Al2NCl, sheet
functional: PBEsol+D3(BJ)
electron affinity: 2.96 eV

Hf₂SnS₅Se, atomically thin sheet
functional: HSE06
electron affinity: 5.27 eV

germanium monoselenide (GeSe), atomically thin sheet
functional: PBEsol
electron affinity: 3.42 eV

ScSbSe₂Te, atomically thin sheet, ε_biax = +0.5% in plane
functional: PBE
remark: doubtful
electron affinity: 4.94 eV

Ga2SeS, sheet, -1% uniaxial strain along a shortest lattice vector
functional: revTPSS
remark: doubtful
electron affinity: 3.74 eV

InI, sheet, -0.8% biaxial strain in its plane
functional: PBEsol
electron affinity: 2.77 eV

BiSb₃Se₃Te₃, atomically thin sheet, in-plane uniaxial ε = +3%, ⊥ shortest lattice translation, other dimensions kept constant
functional: HSE06@PBE
remark: doubtful
electron affinity: 4.67 eV

GaS, sheet, +3% biaxial strain in its plane
functional: r2SCAN
electron affinity: 4.17 eV